ωB97X-D3(BJ) predicts that gaseous H2O2 (name: hydrogen peroxide) has a bond length between O and H of 0.966 Å and an interatomic distance d(O-O) of 1.430 Å.
B2GP-PLYP-D3(BJ)//ωB97X-D3(BJ) gives the dissociative attachment process e + SbClBr → Br⁻ + SbCl in the gas phase (remark: not checked against measurements) a thermodynamic threshold energy at 0 K of -0.56 eV.